According to PBEsol, the cesium cadmium cobalt hydride CsCdCoH<sub>6</sub> (space group No. 149) has an elastic stiffness c33 of 52.55 GPa, an elastic stiffness c44 of 6.05 GPa, a Poisson's ratio from the Hill-averaged bulk and shear moduli of 0.341, a polycrystalline longitudinal sound velocity of 3.447 km s⁻¹, an isotropic aggregate V<sub>S</sub> of 1.692 km s⁻¹ and an elastic Debye temperature θ<sub>D</sub> of 239.4 K.

According to PBEsol, RbMgCuTe2 (space group I-4m2) has an elastic stiffness c33 of 37.70 GPa, an elastic stiffness c44 of 10.78 GPa, a Poisson's ratio from the Hill-averaged bulk and shear moduli of 0.280, a polycrystalline longitudinal sound velocity of 2.948 km s⁻¹, an isotropic aggregate V<sub>S</sub> of 1.629 km s⁻¹ and an elastic Debye temperature θ<sub>D</sub> of 176.2 K.

According to AM05, MgCd2ZnTe4 (space group P-42m) has an elastic stiffness c33 of 56.68 GPa, an elastic stiffness c44 of 20.20 GPa, a Poisson's ratio from the Hill-averaged bulk and shear moduli of 0.349, a polycrystalline longitudinal sound velocity of 3.476 km s⁻¹, an isotropic aggregate V<sub>S</sub> of 1.676 km s⁻¹ and an elastic Debye temperature θ<sub>D</sub> of 175.7 K.

According to r2SCAN+D3(BJ), the titanium tin selenide Ti<sub>2</sub>SnSe<sub>6</sub> (space group No. 162) has an elastic stiffness c33 of 33.51 GPa, an elastic stiffness c44 of 11.49 GPa and a Poisson's ratio from the Hill-averaged bulk and shear moduli of 0.270.